At the optB86b-vdW level, TaIr (Cmmm, No. 65) (lattice fixed to that of VIr) shows a density of states within about 0.2 eV of the Fermi energy of 0.634 states/eV per atom and an average Fermi velocity of 4.279 10⁵ m/s.

According to DFT (LDA), Zr6Al2P (P-62m) has a density of states within about 0.2 eV of the Fermi energy of 1.072 states/eV per atom.

At the SOGGA level, Cd9Li (P4/mmm, No. 123) (lattice fixed to that of Ag9Li) shows a density of states within about 0.2 eV of the Fermi energy of 0.291 states/eV per atom.

At the DFT (LDA) level, AgRhSe2 (R-3m) shows a density of states within about 0.2 eV of the Fermi energy of 0.403 states/eV per atom and an average Fermi velocity of 3.278 10⁵ m/s.

According to r2SCAN-L, 2H-VSe2 (P63/mmc, No. 194) has a density of states within about 0.2 eV of the Fermi energy of 0.133 states/eV per atom, a spin polarization ratio near the Fermi energy of -42.14 % and a highest spin magnetic moment among all atomic sites of 1.032 Bohr magnetons.

According to optB88-vdW, Sr2Ag (I4/mcm) has a density of states within about 0.2 eV of the Fermi energy of 0.859 states/eV per atom.

At the MS-PBEl level, CaWO3 (R-3c, No. 167) shows a density of states within about 0.2 eV of the Fermi energy of 0.427 states/eV per atom.

According to DFT-PBEsol, PtRhSi (F-43m, No. 216) has a density of states within about 0.2 eV of the Fermi energy of 0.324 states/eV per atom, an average Fermi velocity of 9.049 10⁵ m/s, a Hill shear modulus of 84.84 GPa, a Young's modulus (Voigt–Reuss–Hill average) of 227.2 GPa, a c11 of 436.2 GPa and a c12 of 134.4 GPa.